DFT-r2SCAN predicts that Ag$_{2}$GaRh in P4/mmm has a wavelength of the reflectance dip of 400 nm and a R at the reflectance dip of 44 %.

DFT-r2SCAN predicts that CuIrSn$_{4}$ in I4$_{1}$/amd has a wavelength of the reflectance dip of 740 nm and a R at the reflectance dip of 61 %.

DFT-r2SCAN predicts that HfTa$_{14}$Ti in Cmmm has a wavelength of the reflectance dip of 530 nm and a R at the reflectance dip of 35 %.

r2SCAN+rVV10 gives BaPdSb in P63/mmc a wavelength of the reflectance dip of 410 nm and a R at the reflectance dip of 17 %.